Simulation summary

compound; space group; system; method; result
Sr2CdPSb; Cmc21; on the lattice of Sr2CdAsSb; PBEsol; lowest optical phonon at the zone centre (negative if imaginary) 49.34 cm⁻¹
Cd2YPO6; #148; -; PBEsol; "lowest optical phonon at the zone centre (negative if imaginary) 63.45 cm⁻¹; mean electronic relative permittivity 4.770; long-wavelength refractive index (mean over directions) 2.184; birefringence (extraordinary less ordinary index) -0.062"
Cs2AgIrCl6; Fm-3m; -; PBEsol; volume 25.4 Å³ per atom
PtNi2Ga; #123; -; PBEsol; volume 12.3 Å³ per atom